Simulation summary

Within DD-r2SCAN, the Cl–C complex (Cl_C–C_i) in 4H-carborundum [P6_3mc, hexagonal] (on the hexagonal site of C, net spin 0 μB at charge +1 and 1 μB at charge 0, in a metastable form at charge +1) (remark: it has rearranged away from the named sites) is found to have an offset ΔQ of the potential energy curve minima for charge states +1 and 0 of 1.04 amu^½ Å and a peak atomic displacement for the +1/0 charge-state pair of 0.14 Å. ScCl2(H2O)-NHSc(OH)2(H2O) in water (before any attack on the bond shown by the dash) was studied in B3LYP-D4/C-PCM, where its Sc–N(leaving group) distance equals 2.129 Å. The Sc–Ta complex (Sc_Hf–Ta_Hf) in ordered Hf0.5Zr0.5O2 [Pc, monoclinic] (polar orthorhombic phase, Hf and Zr in alternate (001) planes, charge +1, spin 1/2, about C1 symmetry, nucleus: Hf with 7 O at 2.04 to 2.25 Å, 2.25 Å from the atom with the most spin) was studied in PBEsol on HSE06 geometries (remark: the isotropic part lacks core polarization), where its A_iso(¹⁷⁷Hf) equals -11.8 MHz and its ¹⁷⁷Hf anisotropic hyperfine parameter b (A∥ = a + 2b) equals -0.31 MHz. An In atom (bonded to 6 O; to 5 O without the defect; 3.75 Å from the defect) at interstitial H (charge -1; as H on metal; nearest metals Zn at 1.7 Å, Zn at 1.7 Å, In at 3.2 Å, In at 3.2 Å and Zn at 3.5 Å) in amorphous phase of In-Ga-Zn-O with 2:1:2 cation stoichiometry was studied in HSE06 on r2SCAN geometries (remark: such values missed their lab check, which had only other elements; a learned potential made the glass; usually not the lowest form at this charge), where its quadrupole coupling constant C_Q of ¹¹⁵In equals -251 MHz. Within binary-encounter-Bethe (BEB) theory on G0W0 levels//ωB97X-D3(BJ), gaseous InMeBr2 (name: dibromo(methyl)indium) (remark: this method missed its lab check) is found to have a peak electron-impact TICS of 15.8 Å². the pre-reactive complex for the protonolysis reaction RuClF4 + HCl → RuCl2F3 + HF in the gas phase (quartet) was studied in PW6B95-D3(BJ)//ωB97X-D3(BJ) (remark: not checked against measurements), where its H − H(separated reactants) at 298 K equals -49.6 kJ mol⁻¹. Within BEEF-vdW on rev-vdW-DF2 geometries, an ordered monolayer of the phosphonic acid C12H11O3P (R-PO(OH)2 → RPO3H* + ½ H2, R = biphenyl-4-yl) on clean Ag(111) (3.97 molecules per nm², 2 per cell) (remark: not checked against measurements) is found to have a reaction energy per molecule relative to the uncoated surface and gas-phase molecules (negative = favorable) of -1.13 eV and a work function of the unfunctionalized surface of 4.67 eV. Within CCSD(T)//ωB97X-D3(BJ), the gas-phase dissociative electron attachment e⁻ + AlCl3(NMe3) → AlCl3⁻ + NMe3 (remark: not checked against measurements) is found to have a thermodynamic threshold energy at 0 K of 0.60 eV. Within r2SCAN+rVV10 on rescaled r2SCAN geometries, boron trapped by the carbon vacancy in Ti2CN [I4_1/amd, tetragonal] (B next to 6 Ti, including the vacancy's formation, B taken from B2H6 with release of H2, removed C referred to the pure element) (remark: not checked against measurements) is found to have a solution energy E_sol excluding zero-point energy of 1.07 eV and a solution energy with zero-point vibrational energy (ZPVE) evaluated at the r2SCAN level of 0.75 eV. Within LAK with a full core hole on r2SCAN geometries, an O atom (of a hydroxyl; neighbours Ga at 2.06 Å (which has 6 O), Zn at 2.07 Å (4 O), Ga at 2.25 Å (5 O); H at 0.971 Å; 0.97 Å from the defect) at interstitial H (charge +1; as a hydroxyl; nearest metals Ga at 2.3 Å, Zn at 2.3 Å, Ga at 2.6 Å, Ga at 2.7 Å and Ga at 2.8 Å) in amorphous Ga-Zn oxide (Ga:Zn = 5:1) (1 eV broadening, energy scale calibrated to ZnO's measured peak) (remark: not checked against measurements; a learned potential made the glass; includes a lasting rearrangement of the glass) is found to have an O K-edge σ_abs at peak 1 of 2 of 1.33 Mb and an O K-edge XAS peak cross-section (peak 2 of 2) of 0.90 Mb. magnesium- and germanium-codoped wurtzite AlN, with 16.7% and 16.7% of cation sites occupied, respectively (stress-free, one quasi-random Al32Mg8Ge8N48 cell, lowest unconstrained path found for polarization reversal in 48 formula units) was studied in PBEsol (remark: not checked against measurements), where its activation barrier for ferroelectric switching equals 79.3 meV per formula unit. beryllium- and hafnium-codoped wurtzite GaN, with 16.7% and 16.7% of cation sites occupied, respectively (stress-free, one quasi-random Ga32Be8Hf8N48 cell) was studied in PBEsol (remark: not checked against measurements), where its static relative permittivity εr normal to c at constant strain equals 11.51 and its static relative permittivity εr along c at constant strain equals 15.42.